First-principles data

With HSE, we obtain for CuCaO2 (001) in Cmcm, no. 63 (3.8 Å thick layer) (remark: doubtful: it includes the strain energy of another functional's geometry) a surface energy γ of 0.91 J/m2.

Calculations on CsAsF4 (100) in C2, no. 5 (7.6 Å thick layer) with HSEsol+SOC (remark: doubtful: it includes the strain energy of another functional's geometry) yield a surface energy γ of 0.07 J/m2.

With r²SCAN, we obtain for the (10-10) surface of Ti5Si in R32 (4.3 Å film) a surface energy γ of 1.98 J/m2.

With r2SCAN+SOC, we obtain for Cu4PdMg5 (110) in P4/mmm, no. 123 (6.6 Å thick layer) (remark: doubtful: it includes the strain energy of another functional's geometry) a surface energy γ of 1.12 J/m2.

Calculations on Au4TiMg (010) in Cmmm, no. 65 (17.2 Å thick layer) with MACE-MPA-0 (machine-learned potential) yield a surface energy γ of 1.09 J/m2.

With r²SCAN, we obtain for NbAsO5 (100) in P4/n, no. 85 (16.5 Å thick layer) a surface energy γ of 1.18 J/m2.

Calculations on Sn2Ir2Ce (100) in P4/nmm, no. 129 (4.4 Å thick layer) with GGA-PBEsol yield a surface energy γ of 0.95 J/m2.

Calculations on Ga3N2P (100) in Imm2, no. 44 (10.2 Å thick layer) with PET-OMAD-S (machine-learned potential) yield a surface energy γ of 1.04 J/m2.